Simulation summary

We ran HSEsol on Cd$_{16}$Hg$_{8}$Mg$_{7}$CaSe$_{32}$ [P-42m, #111] and found that its formation energy is -0.81 eV per atom.
We ran r2SCAN meta-GGA on colquiriite-type lithium strontium aluminum fluoride and found that its formation energy is -3.87 eV per atom.
We ran r2SCAN meta-GGA on Sr5ZnNb36O96 [C2] and found that its formation energy is -2.93 eV per atom.
When Ba3Ta2O7 [I4/mmm] is calculated with HSE06 hybrid DFT, the formation energy is -2.88 eV per atom.